Calculated properties

When a Ge–As defect pair (Ge_{Si}–As_{Si}) in alpha-quartz silicon dioxide (net charge -1 e) is calculated with DFT-r2SCAN, the q_Bader(Si) for one atom 3.4 Å from the defect center is 3.23 e, the q_Bader(Si) for one atom 3.5 Å from the defect center is 3.25 e, the q_Bader(Si) for one atom 3.7 Å from the defect center is 3.23 e, the q_Bader(Si) for one atom 4.0 Å from the defect center is 3.25 e, the average Bader charge of 2 Si atoms 4.3 Å from the defect center is 3.25 e and the average Bader charge of 2 O atoms 4.5 Å from the defect center is -1.63 e.

When B on C's site next to a vacancy of C in 4H-SiC (P63mc) (4H polytype, charge +1, on the C site with 4 Si at 1.89 Å) is calculated with DFT-r2SCAN, the q_Bader(Si) for one atom 1.2 Å from the defect center is 2.10 e, the Bader charge of one Si atom 2.5 Å from the defect center (3rd highest of 3 distinct values at that distance) is 2.21 e, the net Bader charge on a single Si atom 2.5 Å from the defect centre, 2nd highest in value among 3 inequivalent sites there is 2.34 e, the Bader charge of Si (mean over 2 atoms 2.5 Å from the defect's centre, the highest in value of 3 sorts there) is 2.59 e, the average Bader charge of 2 C atoms 2.7 Å from the defect center is -2.70 e and the Si QTAIM charge (single atom, 3.3 Å from the defect centre, lower-valued of 2 site types there) is 2.10 e.

We ran r2SCAN on r2SCAN+rVV10 geometries on a Si atom (bonded to 2 N and 2 C) of intact adsorbed SiMe2(NMe2)2 on Ir(111) slab with a p(2×2) array of O adatoms in threefold fcc positions (¼ monolayer) (θ = 0.98 nm⁻²) and found that its Si Bader charge (ground state) is 2.93 e.

When a surface Si atom (bonded to H, 4 Ni and Si; 0.1 Å above the adsorbate-free surface's top heavy atom) beside reacted HF (split into F (on Si) and H (on Si)) on bare, unpassivated NiSi(010) (space group No. 62, Pnma setting, b shortest) (θ = 0.89 nm⁻²) is calculated with r2SCAN on r2SCAN+rVV10 geometries (remark: the thin slab distorts; the surface is metastable, as it has a lower form; other products may be lower), the Si Bader charge (ground state) is 0.87 e and the Q_Bader of Si (final state, incl. core-hole charge) is -0.07 e.

When a Si atom (in C6H14NSi; bonded to N, and to 3 Ru of the surface) of reacted SiH3(NiPr2) (split into C6H14NSi (on Ru) and 3 × H (on Ru)) on bare Ru(0001) slab (θ = 0.99 nm⁻²) is calculated with r2SCAN on r2SCAN+rVV10 geometries (remark: other products may be lower), the Si Bader charge (ground state) is 1.48 e, the Q_Bader of Si (final state, incl. core-hole charge) is 0.66 e and the adsorbate's uptake of Bader electrons in response to core ionisation (overstates the charge transfer) is 1.65.

We ran r2SCAN on r2SCAN+rVV10 geometries on a surface Si atom (bonded to 3 Si, and to Ru of the adsorbate; 1.4 Å below the adsorbate-free surface's top heavy atom) beside reacted RuO4 (split into O2Ru (on Si) and 2 × O (on Si)) on Si(100)-(2×1), with one H on each dimer atom (coverage 0.85 per nm²) (remark: other products may be lower) and found that its Si Bader charge (ground state) is 0.41 e and its Q_Bader of Si (final state, incl. core-hole charge) is -1.14 e.

When a Si atom (bonded to 2 H, and to 2 Ni of the surface) of intact adsorbed SiH2I2 on clean NiAl(110) slab (θ = 1.08 nm⁻²) is calculated with r2SCAN on r2SCAN+rVV10 geometries (remark: partly dissociated, with a bond stretched by over 18%), the Si Bader charge (ground state) is 1.50 e, the Q_Bader of Si (final state, incl. core-hole charge) is 0.52 e and the adsorbate's uptake of Bader electrons in response to core ionisation (overstates the charge transfer) is 1.31.

We ran r2SCAN on r2SCAN+rVV10 geometries on a Si atom (in C3H9Si; bonded to 3 C, and to O of the surface) of the adsorbed product of the step SiMe3(NMe2) → SiMe3* + NMe2* on pristine bixbyite-type In₂O₃(111) (θ = 0.56 nm⁻²) (remark: the product may have lower forms) and found that its Si Bader charge (ground state) is 2.89 e, its Q_Bader of Si (final state, incl. core-hole charge) is 2.19 e and its adsorbate's uptake of Bader electrons in response to core ionisation (overstates the charge transfer) is 0.25.

When an O antisite on the N site (O_{N}) in sinoite (disilicon dinitride oxide) (net charge +1 e) is calculated with DFT-r2SCAN, the average Bader charge of 2 Si atoms 3.2 Å from the defect center is 3.13 e and the q_Bader(Si) for one atom 3.5 Å from the defect center is 3.13 e.

When a Si atom (in ClH3NSi; bonded to H, N and Cl, and to N of the surface) of the adsorbed product of the step N-SiHCl2* + NH3 → N-SiHCl(NH2)* + HCl (earlier: SiHCl3 binds at N-H and loses Cl as HCl) on (0001) face of beta-Si₃N₄ bearing 6.0 NH₂ and 6.0 NH species per square nanometre (θ = 0.67 nm⁻²) is calculated with r2SCAN on r2SCAN+rVV10 geometries (remark: the product may have lower forms), the Si Bader charge (ground state) is 2.94 e, the Q_Bader of Si (final state, incl. core-hole charge) is 2.60 e and the adsorbate's uptake of Bader electrons in response to core ionisation (overstates the charge transfer) is 0.35.

When a surface Si atom (bonded to 3 Co and 2 Si, and to N of the adsorbate; level with the adsorbate-free surface's top heavy atom) beside reacted SiH(NMe2)3 (split into C6H18N3Si (on Co and Si) and H (on Co)) on bare CoSi₂(111) slab whose topmost trilayer is Si–Co–Si (θ = 0.91 nm⁻²) is calculated with r2SCAN on r2SCAN+rVV10 geometries (remark: other products may be lower), the Si Bader charge (ground state) is 0.91 e and the Q_Bader of Si (final state, incl. core-hole charge) is 0.01 e.

We ran DFT-r2SCAN on Si_Nb at the unstable stacking fault along the 1/2[1-11] slip path on (110) in niobium metal (Nb) (No. 229) and found that its QTAIM charge of Si in the site adjacent to the fault plane is -1.21 e, its nearest-neighbour distance of Si at the site closest to the fault plane is 2.732 angstrom, its Q_Bader(Si), far from the fault is -1.19 e, its shortest interatomic distance to Si at a site far from the fault is 2.833 angstrom and its V_rel (far from the fault) is -5.6 Å3.